Computed values

r²SCAN predicts that Ni diffusion along the Σ5 (210)[001] symmetric tilt grain boundary in fcc Ag (remark: this method missed its lab check; may depend on the cell's width) has an energy of the segregated solute minus that at its most stable site in bulk Ag of -0.29 eV.